First-principles data

titanium (#194), interstitial N atom, 1 bar N<sub>2</sub> atmosphere, in the absence of compound formation | DFT-r2SCAN (remark: this method missed its lab check on heats of solution; beyond the dilute limit, so only a formal value) | base-10 logarithm of the solid solubility of nitrogen at 100 °C in atoms per matrix atom 52.6 | base-10 logarithm of the solid solubility of nitrogen at 400 °C in atoms per matrix atom 27.1 | base-10 logarithm of the solid solubility of nitrogen at 800 °C in atoms per matrix atom 15.4
gas-phase reaction Al(CH3CH(CH2)CH3)2(MeCp) → Al(CH3CH(CH2)CH3)2 + MeCp | ωB97M(2)//PBE0-D3(BJ) (remark: not checked against measurements) | reaction enthalpy at 298 K 341.8 kJ mol⁻¹